Computed values

Q: What does AM05 give for HfTi3O8 (Immm)?
A: The computed band gap is 1.99 eV.

Q: What does PBEsol give for WPd8 (I4/mmm) (+2.4% shear strain between [100] and [001])?
A: The density of states within about 0.2 eV of the Fermi level is 0.769 states/eV per atom, the energy relative to the unstrained cell is 2.919 meV/atom and the shear stress is 2.693 GPa.

Task: estimate the PBEsol result for Ti5ZnGa2 (I4/mmm).
Answer: volume 15.4 Å³/atom

Task: estimate the PET-OMAD-S (machine-learned potential) result for Ti2InN MAX phase.
Answer: volume 14.0 Å³/atom

Task: estimate the r²SCAN result for Sr2AsF (R-3m) (remark: doubtful).
Answer: hole mass (harmonic mean over directions) 0.711 m_e

Task: estimate the r2SCAN+D4 result for In4Te2SeS (R3m) (+2.25% isotropic strain within the (0001) plane).
Answer: energy relative to the unstrained cell 6.820 meV/atom and mean in-plane stress, positive in tension 1.462 GPa

Task: estimate the r²SCAN result for HfTi5C4 (P3m1) (under 16 GPa).
Answer: lattice constant a 3.018 Å, lattice constant c 14.78 Å, density 6.635 g/cm³, mean distance to the nearest neighbour 2.077 Å, shortest distance from Ti to its first shell of neighbours 2.033 Å and longest distance from Ti to its first shell of neighbours 2.163 Å

Q: What does rev-vdW-DF2 give for ZnP2 (R3m)?
A: The lowest optical phonon at the zone centre (negative if imaginary) is 85.66 cm⁻¹.